Calculated properties

Compound	Space group	Functional	Remark	Result
Rh₄ScSi₂(110) surface	Pnma	r²SCAN	-	WF 4.23 eV
Ca2Bi2O7	Imma	r²SCAN	-	net magnetic moment μ 0.00 μB per atom
BeSiN₂(100) deposited on monoclinic Ga₂O₃(100)	-	r²SCAN+rVV10 with HSE06 band edges	-	VBO (film − the substrate) 1.32 eV; CBO (film − the substrate) 3.66 eV
hexagonal Co(0001)/PbI₂(0001) [4H polytype] interface	-	r²SCAN+rVV10	-	shortest distance across the interface 2.68 Å; interface dipole potential 1.00 eV
YF₃(111) with a Re(0001) overlayer	-	r²SCAN+rVV10	this method failed a lab check: a work of adhesion's change between two substrates	work of separation 0.710 J/m^2; interfacial work of adhesion (bounded above by 2γ of the metal) 0.713 J/m^2; wetting angle θ 141 degrees
TaN(101̄0) [P6̄m2]/tetragonal GeO₂(100) interface	-	r²SCAN+rVV10	this method failed a lab check: work of separation	work of separation 1.28 J/m^2
K(100) on top of KMgF₃(100)	-	r²SCAN+rVV10 with HSE06 band edges	this method failed a lab check: a barrier's change between two metals on one substrate	n-type SBH 1.72 eV; p-type SBH 8.07 eV
Au(110) on top of CaMg₂Bi₂(0001)	-	r²SCAN+rVV10 with HSE06 band edges	this method failed a lab check: a barrier's change between two metals on one substrate	n-type SBH 0.803 eV
Ir(110)/hexagonal YSi₂(101̄0) interface, fit 2	-	r²SCAN+rVV10	-	work of separation 4.98 J/m^2; shortest distance across the interface 2.33 Å; Φ(film) − Φ(substrate) 0.461 eV
Fm-3m SrS(100) on Pca21 ZrO2(110)	-	r²SCAN+rVV10	-	work of separation 0.877 J/m^2; shortest distance across the interface 2.46 Å; interface dipole potential -0.370 eV
P41212 TeO2(101) on P63mc AlN(10-10)	-	r²SCAN+rVV10	-	work of separation 1.80 J/m^2; shortest distance across the interface 1.81 Å; interface dipole potential -0.804 eV
Na-doped Cu at 550 K	-	r²SCAN	-	ΔG_seg at grain boundaries -0.758 eV; most negative segregation energy -0.889 eV; volume increase per atom of solute in solid solution 7.10 Å^3
Gd₃Ga₅O₁₂(110)/CuGaSe₂(101) interface	-	r²SCAN+rVV10	-	work of separation 1.14 J/m^2; shortest distance across the interface 1.82 Å; interface dipole potential -1.38 eV
Fm-3m Rh(111) on C2/m GaTe(20-1)	-	r²SCAN+rVV10 with HSE06 band edges	this method failed a lab check: a barrier's change between two metals on one substrate	n-type SBH 0.871 eV; p-type SBH 0.779 eV
SiO₂(001) [P4₁2₁2]/AlGaN₂(010) [wurtzite (10-10)] interface	-	r²SCAN+rVV10	-	shortest distance across the interface 1.74 Å
CuGaO₂(011̄2)/Sr₃SiO₅(101) interface	-	r²SCAN+rVV10	-	work of separation 1.46 J/m^2; shortest distance across the interface 1.84 Å; interface dipole potential 1.08 eV